Simulation summary

Formula & Symmetry & Functional & Result \\
\hline
hexagonal Ti-Cu-Zn compound Ti$_2$CuZn$_3$ (10$\bar{1}$1) surface & #194 & r2SCAN & work function Φ 4.25 eV \\
trigonal NaSr$_2$AsI$_2$ & #164 & r2SCAN & formation energy -1.63 eV/atom \\
orthorhombic Sc-Mn-Fe compound ScMnFe & #63 & r2SCAN & bulk modulus B$_0$ 72 GPa \\
SrGaO & P21/m & r2SCAN & volume 17.6 Å³/atom \\